First-principles data

Al5P4As (Cm), (010) surface, 7.8 Å film; MACE-MPA-0 (machine-learned potential); surface energy per unit area 0.79 J m-2
YSc4Ir5 (P4/mmm), (101) surface, 9.5 Å film; HSE06 (remark: doubtful: it includes the strain energy of another functional's geometry); surface energy per unit area 2.42 J m-2
WTiSi2C4 (P3m1), (11-20) surface, 7.9 Å film; PET-MAD-S 1.6 (machine-learned potential); surface energy per unit area 2.20 J m-2
Ti2Ta5 (I4/mmm), (100) face, 8.2 Å thick; EAM (force field); surface energy per unit area 2.09 J m-2
Mg2RhAu (P4/mmm), (110) face, 6.9 Å thick; MACE-MPA-0 (machine-learned potential); surface energy per unit area 1.07 J m-2
Hf2Ru (P4/mmm), (110) face, 4.5 Å thick; vdW-DF3-opt1 (remark: doubtful: it includes the strain energy of another functional's geometry); surface energy per unit area 2.00 J m-2
tetragonal Cu2CdGeSe4, (100) face, 5.7 Å thick; r2SCAN; surface energy per unit area 0.66 J m-2
Sc4ZrAg (P4/mmm), (101) face, 9.3 Å thick; SG4 (remark: doubtful: it includes the strain energy of another functional's geometry); surface energy per unit area 1.53 J m-2
BaPdAg2 (R-3m), (11-20) face, 9.3 Å thick; LDA (remark: doubtful: it includes the strain energy of another functional's geometry); surface energy per unit area 1.06 J m-2
Pt7Ag6 (R-3m), (10-11) face, 9.0 Å thick; LDA (remark: doubtful: it includes the strain energy of another functional's geometry); surface energy per unit area 1.79 J m-2
RbAu2PSe4 (I222), (001) face, 13.1 Å thick; LDA; surface energy per unit area 0.23 J m-2
Hf2RhAu3 (P4mm), (110) face, 4.9 Å thick; PET-OMat-S (machine-learned potential); surface energy per unit area 1.29 J m-2
MgCdSSe (Cm), (010) face, 10.4 Å thick; HSE06; surface energy per unit area 0.40 J m-2
Sr2AlGeAs (P21/m), (100) surface, 14.6 Å film; optB88-vdW (remark: doubtful: it includes the strain energy of another functional's geometry); surface energy per unit area 0.48 J m-2
ZnAl4As4Se (R3m), (11-20) face, 6.0 Å thick; sX-LDA (remark: doubtful: it includes the strain energy of another functional's geometry); surface energy per unit area 0.92 J m-2
Y2CuAs2 (P6_3/mmc), (11-20) face, 4.1 Å thick; LDA (remark: doubtful: it includes the strain energy of another functional's geometry); surface energy per unit area 1.42 J m-2
SrNiTeO6 (P312), (11-20) face, 5.0 Å thick; SevenNet-0 (machine-learned potential); surface energy per unit area 0.78 J m-2
Au4Cu (I4/mmm), (101) face, 11.3 Å thick; HSE06 (remark: doubtful: it includes the strain energy of another functional's geometry); surface energy per unit area 1.11 J m-2; vs lab value: Cu0.2Au0.8 (alloy): mean surface energy = 1.14 J/m² (1123 K)
LaRuIrB2 (I-4m2), (100) surface, 3.9 Å film; HSE06 (remark: doubtful: it includes the strain energy of another functional's geometry); surface energy per unit area 2.15 J m-2
DyCo2Ge2 (I4/mmm), (100) face, 3.9 Å thick; PET-OMat-S (machine-learned potential); surface energy per unit area 1.45 J m-2
PtNi2CuAl4 (P4mm), (110) face, 8.2 Å thick; HSE06 (remark: doubtful: it includes the strain energy of another functional's geometry); surface energy per unit area 1.38 J m-2
NbMoRuC (P-6m2), (11-20) surface, 7.5 Å film; HSE06 (remark: doubtful: it includes the strain energy of another functional's geometry); surface energy per unit area 2.77 J m-2
W7Ni6 (R-3m), (10-11) face, 4.1 Å thick; HSE06 (remark: doubtful: it includes the strain energy of another functional's geometry); surface energy per unit area 3.18 J m-2
Sr3Au2Sn (P4/mmm), (101) face, 10.8 Å thick; PET-MAD-S 1.6 (machine-learned potential); surface energy per unit area 0.82 J m-2